- SrPt2Zn2 [I4/mmm]: r²SCAN real part of the dielectric function at 633 nm -7.5, imaginary permittivity ε″ at 633 nm 19
- Hf4SbAs2P [P-6m2]: r²SCAN real part of the dielectric function at 633 nm -5.3, imaginary permittivity ε″ at 633 nm 20
- Ba3Ag3In [Cmcm]: r²SCAN real part of the dielectric function at 633 nm -8.9, imaginary permittivity ε″ at 633 nm 14
- Sc6Pd2In [Immm]: r²SCAN real part of the dielectric function at 633 nm -4.8, imaginary permittivity ε″ at 633 nm 18
- SrCaMg4Pt2 [Amm2]: r²SCAN real part of the dielectric function at 633 nm -9.5, imaginary permittivity ε″ at 633 nm 10
- Y3Ag2Ga4 [C2/m]: r²SCAN real part of the dielectric function at 633 nm -3.1, imaginary permittivity ε″ at 633 nm 17
- TiTa6W2 [C2/m]: r²SCAN real part of the dielectric function at 633 nm -2.2, imaginary permittivity ε″ at 633 nm 15
- MnAu3 [I4/mmm]: r²SCAN real part of the dielectric function at 633 nm -6.3, imaginary permittivity ε″ at 633 nm 17